DFT results

The reaction HCl(g) → HCl(surface, split or whole) on initially bare α-quartz SiO2(0001), closed by siloxane bridges, after adsorbing 2.8 HCl per nm² (1.44 nm² cell) was studied in RPBE//r²SCAN+rVV10 (remark: not checked against measurements; a rebuilt layer, which a real surface needn't reach), where its average reaction energy from zero to this coverage equals -0.51 eV and its mean energy of reaction for raising the coverage from 1.4 per nm² to this value equals -0.35 eV.